Calculated properties

When an H atom (neighbours Zn at 1.62 Å (which has 3 O), In at 1.91 Å (4 O); nearest O at 2.45 and 2.58 Å) at an O vacancy holding one H (charge -1; as H on metal; the missing O was bonded to 1 In, 1 Ga and 1 Zn; nearest metals Ga at 1.4 Å, In at 1.7 Å, Zn at 2.2 Å, Zn at 3.3 Å and In at 3.5 Å) in amorphous InGaZnO4 is calculated with HSE06 on r2SCAN geometries (remark: such values missed their lab check, which had only other elements; a learned potential made the glass; metals trap two of the electrons, and in HSE06 such forms are almost never as stable as charge +1), the ²H quadrupolar coupling constant (C_Q) is 0.096 MHz and the η (EFG) is 0.03.